Within r²SCAN, NiAg4Al5 (P3m1, No. 156) (-1% isotropic strain within the (0001) plane) is found to have a lattice parameter along the a axis of 2.851 Å, a c-axis lattice parameter of 21.94 Å, a density of 6.719 g cm⁻³, a mean nearest-neighbour (NN) spacing of 2.675 Å, a d_min(Al–first shell) of 2.437 Å and a longest center-to-vertex distance in the Al coordination polyhedron of 2.851 Å.

Within LDA, Li2CdSn (Fm-3m, No. 225) is found to have an elastic stiffness coefficient c44 of 51.57 GPa and a Hill-averaged Poisson ratio of 0.275.